DFT results

Within r2SCAN meta-GGA, B diffusion in bulk hcp Ru (remark: this method missed its lab check) is found to have a migration energy of the B interstitial of 1.75 eV.

Within RPBE, B diffusion along the Σ5 (001) twist GB in fcc Ir (remark: the same calculation in r2SCAN missed its lab check) is found to have an activation energy for migration of interstitial B along [-130] of 1.65 eV.